DFT results

compound; space group; case; functional; remark; full width at half maximum of the emission band at 0 K for electron capture at charge +1 [eV]
monoclinic HfO2; P21/c; W on Hf's site, net spin 1 μB at charge +1 and 2 μB at charge 0; HISS; such values missed their lab check; 0.59